Formula, Symmetry, Case, Functional, Remark, Result
Li4SrP2, R-3m, -, HSE06, -, calculated minimum direct band gap 2.550 eV
BiSeCl, Cmc21, -, PET-MAD-S 1.6+D3(BJ) (machine-learned potential), -, highest phonon frequency at q = 0 for the cell used in the calculation 216.8 cm^-1
TiPdGe, F-43m, -0.75% (110) biaxial strain, r²SCAN, -, density ρ 7.322 g/cc; mean nearest-neighbour distance 2.550 Å; shortest Pd nearest-neighbour distance 2.550 Å; distance from palladium to the furthest atom in its first coordination sphere 2.564 Å; strain perpendicular to the (110) plane 0.649 %
CuGaSe2, P3m1, in the CuInSe2 lattice, HLE17, doubtful, average band velocity magnitude at EF 2.330 10⁵ m/s